formula	symmetry	case	method	result
monoclinic NbTi3Si4	Pm	-	vdW-DF-cx	density of states within about 0.2 eV of the Fermi energy 0.485 states/eV per atom
tetragonal CsO2	-	-	LDA	density of states within about 0.2 eV of the Fermi energy 2.041 states/eV per atom; average electron speed at the Fermi level 1.149 10⁵ m/s
cubic V6FeGe	Pm-3	-	PBE	density of states within about 0.2 eV of the Fermi energy 0.969 states/eV per atom
hexagonal TiCoSi	P-62m	-1.5% uniaxial strain along [0001]	PBEsol	density of states within about 0.2 eV of the Fermi energy 0.787 states/eV per atom; elastic strain energy 2.293 meV atom⁻¹; uniaxial stress σ (positive in tension) -3.171 GPa
tetragonal TaWRu3Co3	P4mm	+0.75% biaxial strain in the (001) plane	optB88-vdW	density of states within about 0.2 eV of the Fermi energy 0.900 states/eV per atom; elastic strain energy 2.104 meV atom⁻¹; average in-plane normal stress (+ tensile, − compressive) 2.845 GPa
TaMoS2Se2	P-6m2	-	LDA	density of states within about 0.2 eV of the Fermi energy 0.452 states/eV per atom
Si2GeSn	P3m1	+0.8% biaxial strain in the (11-20) plane	PBE+rVV10L	density of states within about 0.2 eV of the Fermi energy 0.204 states/eV per atom
WMoN2	P-6m2	-1% biaxial strain in the (0001) plane	rSCAN	density of states within about 0.2 eV of the Fermi energy 0.549 states/eV per atom; average electron speed at the Fermi level 6.301 10⁵ m/s
TaWS2Se2	P-6m2	+3% biaxial strain in the (0001) plane	PBE	density of states within about 0.2 eV of the Fermi energy 0.448 states/eV per atom
monoclinic MgAl	P2/m	-	r2SCAN	density of states within about 0.2 eV of the Fermi energy 0.423 states/eV per atom
trigonal In4N3Sb	P3m1	at 2 GPa	LDA	density of states within about 0.2 eV of the Fermi energy 0.245 states/eV per atom
rhombohedral ScGaSb2	R-3m	-	PW91	density of states within about 0.2 eV of the Fermi energy 0.657 states/eV per atom; average electron speed at the Fermi level 5.597 10⁵ m/s
tetragonal WSi2	I4/mmm	-	PBE	density of states within about 0.2 eV of the Fermi energy 0.085 states/eV per atom
monoclinic LiFeBiNbO6	Pm	on the lattice of LiScBiNbO6	PBEsol	density of states within about 0.2 eV of the Fermi energy 0.154 states/eV per atom; spin polarization near the Fermi level -44.67 %; maximum site-projected spin moment 3.845 μ_B
B2 NiTi	-	-	rSCAN	density of states within about 0.2 eV of the Fermi energy 1.232 states/eV per atom; average electron speed at the Fermi level 3.692 10⁵ m/s
trigonal Re2S3Te	P3m1	-	PBEsol	density of states within about 0.2 eV of the Fermi energy 0.818 states/eV per atom; maximum site-projected spin moment 0.000 μ_B